Simulation summary

Crystal & Symmetry & Functional & Remark & Result \\
\hline
trigonal LiSmCu$_2$P$_2$ & P$\bar{3}$m1, No. 164 & r²SCAN + SOC & The undoped crystal's own electrons and holes change the coefficient by 10 μV/K or more up to 10²¹ per cm³ at 300 K, up to 10²¹ at 600 K and up to 10²¹ at 900 K, and the second set's often at heavier doping and lower temperature too. Those values, of which some even have their sign reversed, hang on the overlap, and on giving electrons and holes the same relaxation time. r2SCAN can close a real gap. In the DFT code and without spin-orbit coupling, HSE06 gives these bands no gap & intrinsic conductivity normalised by the relaxation time τ at 300 K 84 ×10¹⁸ per Ω m s; intrinsic conductivity normalised by the relaxation time τ at 600 K 87 ×10¹⁸ per Ω m s; intrinsic conductivity normalised by the relaxation time τ at 900 K 91 ×10¹⁸ per Ω m s \\
Nb2O2F3 & C2/c & DFT (r2SCAN) & - & largest phonon frequency in the Brillouin zone 759 cm^-1; arithmetic mean of the phonon frequencies 323 cm^-1; θ$_D$ (from mean phonon frequency) 619 K; zero-point energy 60.0 meV/atom; isochoric specific heat capacity (298 K) 0.511 J/(g K) \\